Computed values

We ran DFT-PBE on La₂MgO₄ [No. 139] (biaxially strained by +0.8% in the (001) plane) and found that its E_strain is 1.276 meV/atom and its mean in-plane stress (negative in compression) is 1.784 GPa. When a sheet of Mo₂WS₄TeSe (in-plane strain: +1.5%, biaxial) is calculated with Stillinger-Weber (force field), the E_strain is 5.139 meV/atom and the mean in-plane 2D stress (positive = tensile) is 1.752 N/m. We ran DFT-PBEsol on AlInMgO₄ [No. 160] (uniaxial strain ε = -1% along [11̄00]) and found that its E_strain is 0.593 meV/atom and its uniaxial tensile stress (negative in compression) is -1.681 GPa. We ran PET-MAD-S 1.6 (machine-learned potential) on orthorhombic CuBa₂Tl₂O₆ [No. 64] (biaxially strained by -1.6% in the (001) plane) and found that its E_strain is 4.130 meV/atom and its mean in-plane stress (negative in compression) is -2.676 GPa.